DFT results

With r²SCAN+rVV10, we obtain for a free-standing (101) film of 8 cation layers cut from polar orthorhombic (Pca21) HfO2 (polar axis c, with 4 H2O taken up on each face and 1 × (H⁺ taken off on the positive face and H⁺ added on the negative face) per 36 Å² cell) (remark: not checked against measurements) a mean bond length in cation layer 1 (counted from the polarization's positive face) of 2.096 Å, a mean bond length in cation layer 2 (counted from the polarization's positive face) of 2.155 Å, a mean bond length in cation layer 3 (counted from the polarization's positive face) of 2.129 Å, a mean bond length in cation layer 4 (counted from the polarization's positive face) of 2.130 Å, a mean bond length in cation layer 5 (counted from the polarization's positive face) of 2.131 Å and a mean bond length in cation layer 6 (counted from the polarization's positive face) of 2.132 Å.
With ωB97M-V/SMD//B3LYP-D4, we obtain for the aqueous cleavage of the Ga-As bond of Ga(OH)2(H2O)-AsH2 (a cluster model of GaAs) by OH⁻ (4 further explicit waters, etchant at 1 mol/L, hydrolysis) (remark: this method missed its lab check; the change with temperature is unreliable; rough, as its top isn't a saddle; the metal has fewer neighbors than in many solids, so may react far more easily than its film; the metal may hold too few waters; ωB97M-V's barriers on metals are below measured ones) a Gibbs energy barrier at 80 °C (largest rise from the reactants or any minimum reached first) of 81.5 kJ/mol and a log10 of the Eyring rate per bond in s⁻¹ (80 °C, 1 mol/L of etchant) of 0.8.
Calculations on ZrB2 [P6/mmm] (AlB2-type structure, in shear on (0001) along [1-100], other stresses relaxed) with r2SCAN meta-GGA (remark: not checked against measurements; approximate; only a few wavevectors were tested) yield a true stress at the first instability (by a soft phonon) of 41.1 GPa and an engineering shear strain at the first instability of 23.2 %.
Calculations on a substitutional B impurity neighboring Mn in an interstitial position in diamond cubic Si (most stable configuration of each charge state) with HSE06 hybrid DFT yield a relaxation volume (charge 0) of -10.2 Å³, a slope of the formation energy with tensile biaxial strain in the (001) plane (charge 0, minimum over orientations) of 66 meV/%, a slope of the formation energy with tensile biaxial strain in the (001) plane (charge 0, maximum over orientations) of 85 meV/%, a slope of the formation energy with tensile strain under uniaxial stress along [110] (charge 0, minimum over orientations) of 20 meV/% and a slope of the formation energy with tensile strain under uniaxial stress along [110] (charge 0, maximum over orientations) of 47 meV/%.
With r2SCAN meta-GGA, we obtain for an In atom (bonded to 6 O; 3.90 Å from the defect) at an O vacancy holding one H (charge -1; as H on metal; the missing O was bonded to 1 In, 1 Ga and 2 Zn; nearest metals Zn at 1.7 Å, Zn at 1.8 Å, Ga at 1.8 Å, In at 2.6 Å and Zn at 3.3 Å) in amorphous InGaZnO4 (cooled at 270 K/ps) (remark: not checked against measurements; a learned potential made the glass; it may ionize in a larger cell; metals trap two of the electrons, and in HSE06 such forms are almost never as stable as charge +1; without the cell's charged background, about 0.2 eV higher per unit of positive charge; with the core hole its sign may differ) an initial-state In 1s binding-energy shift (relative to its element's mean in the defect-free film) of 0.16 eV and an initial-state In 1s binding-energy shift (relative to the same atom without the defect) of 0.03 eV.
Calculations on a C atom (bonded to 3 H and In; one of 3 alike) of intact adsorbed InMe3 on silanol-terminated α-quartz SiO$_2$(0001) slab (geminal SiOH: 9.7 nm⁻²) (adsorbed at a surface density of 0.70 × 10¹⁴ per cm²) with r²SCAN ΔSCF on r²SCAN+rVV10 geometries (remark: its lab check passed, but had no case like this) yield a core-level C 1s binding energy (from the vacuum level of the adsorbate-free surface, calibrated to one measured line) of 288.62 eV.
With rev-vdW-DF2, we obtain for N/Ti-terminated TiN(100) with adsorbed CH$_3$CH$_2$CH$_2$CH$_2$ (remark: this method missed its lab check) a formation energy (against CH4(g) and H2(g)) of 2.36 eV.
Calculations on vacancy-assisted Co migration in NTa [P-6m2, No. 187] (substituting for Ta, as a complex with a vacant Ta site) with HSE06 on r²SCAN geometries (remark: not checked against measurements; a hybrid on so coarse a k-mesh is unreliable in a metal; activation energies built on it missed their lab check) yield a migration barrier (within the (001) plane) of 3.15 eV.
With RPBE, we obtain for diffusion of Cu-site Ge via Cu vacancies in Cu [Fm-3m, No. 225] (path: the lowest for long-range travel) (remark: a rival form or path lies close; the same calculation in PBEsol missed its lab check) a migration volume (positive if pressure raises the barrier) of 2.1 Å³, a slope of the migration barrier with tensile biaxial strain in the (111) plane (minimum over orientations) of -25 meV/%, a slope of the migration barrier with tensile biaxial strain in the (111) plane (maximum over orientations) of -16 meV/%, a slope of the migration barrier with tensile strain under uniaxial stress along [100] (minimum over orientations) of -50 meV/% and a slope of the migration barrier with tensile strain under uniaxial stress along [100] (maximum over orientations) of 20 meV/%.
With LAK, we obtain for Ba$_2$Ge$_4$Pd$_5$ [Cmce, No. 64] (r2SCAN-relaxed structure, c < a < b) a mean Fermi velocity of 4.28 ×10⁵ m/s.
With r²SCAN+rVV10, we obtain for a C atom (bonded to 2 H and 2 C) of intact adsorbed (2,4-dimethylpentadienyl)(ethylcyclopentadienyl)ruthenium on clean Ru(0001) surface (adsorbed at a surface density of 0.99 × 10¹⁴ per cm²) (remark: partly dissociated, with a bond stretched by over 18%) a shortest bond length C-H of 1.09 Å, a longest bond length C-H of 1.10 Å, a shortest bond length C-C of 1.50 Å, a longest bond length C-C of 1.52 Å and a height above the adsorbate-free surface's top heavy atom of 4.0 Å.
With HSE06 hybrid DFT, we obtain for tetragonal (P42/nmc) ZrO2 with Al on 6.25% of the cation sites, Gd on 6.25% of the cation sites and compensating vacancies on 3.12% of the O sites (stress-free, one quasi-random Zr28Al2Gd2O62 cell) (remark: the same calculation in r2SCAN+rVV10 missed its lab check) a mean static permittivity (at fixed strain) of 33.5, a lowest principal static permittivity (at fixed strain) of 28.2, a middle principal static permittivity (at fixed strain) of 30.7 and a highest principal static permittivity (at fixed strain) of 41.4.
Calculations on a C atom (bonded to 3 H and C; one of 2 alike) of intact adsorbed HNEt2 on bare, unpassivated NiSi(010) (space group No. 62, Pnma setting, b shortest) (adsorbed at a surface density of 0.89 × 10¹⁴ per cm²) with r²SCAN+rVV10 (remark: the thin slab distorts; the surface is metastable, as it has a lower form) yield a shortest bond length C-H of 1.09 Å, a longest bond length C-H of 1.10 Å, a bond length C-C of 1.51 Å and a height above the adsorbate-free surface's top heavy atom of 3.2 Å.
Calculations on the gas-phase dissociative electron attachment e⁻ + TaCl(OEt) → TaCl + OEt⁻ with B2GP-PLYP-D3(BJ)//ωB97X-D3(BJ) (remark: not checked against measurements; a ground state's spin is unsure; spin-contaminated) yield a thermochemical threshold energy at 0 K of 3.99 eV.
Calculations on an adlayer of C2H5 on Al/Co-terminated CoAl(110) (0.91 nm² cell) with r²SCAN+rVV10//rev-vdW-DF2 (remark: not checked against measurements; a forced packing, past saturation; the energy of spin polarization is rev-vdW-DF2's; the slab's lower magnetic state isn't used) yield a mean formation energy per adsorbate (9.9 per nm², against CH4(g) and H2(g)) of 2.18 eV and a mean formation energy per adsorbate (11.0 per nm², against CH4(g) and H2(g)) of 2.56 eV.
Calculations on the fcc Cu(111) / fcc Ir(111) interface (stacking from bottom to top, 13:12 coincidence cell, strain ≤ 1.7%, close-packed rows rotated by 16° from one crystal to the next) with RPBE (remark: the same calculation in r2SCAN missed its lab check; an idealized interface) yield a work of adhesion (between the lower Cu and the upper Ir) of 2.62 J/m².
Calculations on the Σ3 (111)[1-10] symmetric tilt CSL boundary in CsCl-type NiAl with Al substituted by Ru (Γ = 1/0.57 atoms/nm²) with DFT (PBEsol) (remark: not checked against measurements) yield a segregation energy from a substitutional site in bulk NiAl (negative if bound) (most stable site) of -0.54 eV.
Calculations on Mo(CO)6 adsorbed on a full inhibitor layer of octylphosphonic acid (bound by OctPO3H2 → PC8H18O3* + ½ H2; 5.4 per nm²), less one molecule per cell, on bare W(110) (1.48 nm² cell) with optB88-vdW//r²SCAN+rVV10 (remark: not checked against measurements; includes a rearrangement of the surface; the reference layer relaxed to a lower form) yield a molecular adsorption energy (negative if bound) of -0.71 eV.
With r²SCAN+rVV10, we obtain for a free-standing (101) film of 6 cation layers cut from tetragonal (P42/nmc) HfO2 (indexed on a 3.6 × 3.6 × 5.2 Å cell, bare, doped with 1 Al for Hf and 1 interstitial H per 45 Å² cell, dopants in the second cation layer) (remark: not checked against measurements; the doped film is only metastable) a mean effective coordination number of Al of 4.6, a mean bond length of Al of 1.850 Å, a mean Bader charge of Al of 2.50 e, a shortest distance from Al to H of 2.15 Å and a mean change in the bond vectors far from the dopants of 0.03 Å.
With ωB97M-V/C-PCM//B3LYP-D4, we obtain for the aqueous cleavage of the Si-O bond of Si(CH3)3-OSi(OH)3 (a cluster model of a silylated oxide or low-k film) by water (helped by H2SO4) (extra explicit H2O: 3, etchant: 1 mol/L, preassociated, pathway: direct, no adduct) (remark: this method missed its lab check; the change with temperature is unreliable) a log10 of the Eyring rate per bond in s⁻¹ (80 °C, 1 mol/L of preassociated etchant) of -0.2 and a log10 of the Eyring rate per bond in s⁻¹ (160 °C, 1 mol/L of preassociated etchant) of 0.5.
Calculations on perovskite-phase CaTiO$_3$ with Ga occupying 1 of the Ti sites and F occupying 1 of the O sites in 8 formula units (lowest-energy configuration found, zero stress, space group P1, pseudocubic axes with a ≤ b ≤ c) with DFT-LDA (remark: the same calculation in r2SCAN+rVV10 missed its lab check; functionals disagree on how polar it is; the cell is polar, so this may be a frozen ferroelectric's response) yield a soft-mode frequency along a of 152 cm-1, a soft-mode frequency along b of 113 cm-1, a soft-mode frequency along c of 82 cm-1, a soft-mode share of the ionic permittivity along a of 0.18, a soft-mode share of the ionic permittivity along b of 0.47 and a soft-mode share of the ionic permittivity along c of 0.54.
Calculations on the CH$_3$CN* + O* → CH$_2$CN* + OH* step on the (110) surface of Mo with RPBE//rev-vdW-DF2 yield an activation barrier from the separately adsorbed reactants of 2.01 eV.
Calculations on polar o-Hf$_{0.5}$Zr$_{0.5}$O$_2$ with 3.12% of the cations replaced by Mg and 1.56% of the O sites left vacant as compensation (one Zr$_{16}$Hf$_{15}$MgO$_{63}$ quasi-random supercell as a single-domain (001) film, equibiaxial strain of -3%, Voigt axes set with 1 on the long axis and 3 on the polarization vector counted from the fluorite structure) with DFT (PBEsol) (remark: not checked against measurements; functionals disagree widely) yield a piezoelectric constant d33,f of a clamped film (along its normal) of -0.46 pm/V.
With HSE06 hybrid DFT, we obtain for the nitrogen-on-oxygen substitutional defect in amorphous indium-gallium-zinc oxide (In:Ga:Zn molar ratio of 1:4:1) (O site, pre-defect bonds to Ga of 1.88/1.89/2.00 Å, E$_F$ = E$_C$, vs. ½N$_2$ and ½O$_2$) (remark: a learned potential made the glass; not checked against measurements, and a related check on crystals missed; a single hole may be bound too weakly; one site in one model; may include the glass's own relaxation) a formation energy (charge 0) of 5.00 eV.